Calculated properties

crystal & case & theory & remark & result \\
\hline
bare Ge(100), with buckled dimers (p(2×2)) & reaction AlCl3 → AlCl2* + Cl* (dissociative adsorption), 1.28 nm² cell & HSE06-D3(BJ)//r²SCAN+rVV10 & not checked against measurements & energy of adsorption before reaction, with negative values for bound states -1.95 eV; reaction energy relative to the separated reactants -1.51 eV; reaction energy for the lowest-energy site found, from separated reactants to product -1.57 eV \\
silicon (100)-(2×1) with a single chlorine on each dimer atom & etch step (*Si)2(*SiCl)GeCl + Cl(g) → (*Si)(*SiCl)GeCl2 + *Si• (Cl• breaking the Ge-Si back bond, from the Ge side; Ge in place of the reacting Si atom), cell area 1.18 nm² & HSE06-D3(BJ)//r²SCAN+rVV10 with a CCSD(T) cluster correction & not checked against measurements; without the halogen atom's spin-orbit coupling & energy of adsorption before the reaction step (negative if bound) -0.06 eV; reaction energy from the separated reactants to the product -0.82 eV \\
bare α-quartz SiO2(0001), closed by siloxane bridges & reaction WF6 → WF5* + F* (dissociative adsorption), 1.44 nm² cell & r²SCAN+rVV10 & not checked against measurements & energy change on reactant adsorption (adsorbed minus separated) -0.27 eV; reaction energy referenced to the separated reactants, for the most favourable site found 1.30 eV \\